Simulation summary

Task: estimate the r²SCAN+rVV10 result for an MFM capacitor of wurtzite-structure Al0.67Sc0.33N (0001) on Mo(110) and under Al(111), with the electrodes shorted (8 cation planes thick, ordered alloy with zigzag chains of the rarer cation, bcc Mo and fcc Al strained to fit the film, abrupt single-domain model, polarized toward the top interface, at the interface that the polarization points toward) (remark: not checked against measurements).
Answer: areal density of contacts from the film's Al to the electrode's Al 3.6 per nm², shortest length of contacts from the film's Al to the electrode's Al 2.73 Å, mean length of contacts from the film's Al to the electrode's Al 2.73 Å, areal density of contacts from the film's Sc to the electrode's Al 10.9 per nm², shortest length of contacts from the film's Sc to the electrode's Al 3.07 Å and mean length of contacts from the film's Sc to the electrode's Al 3.12 Å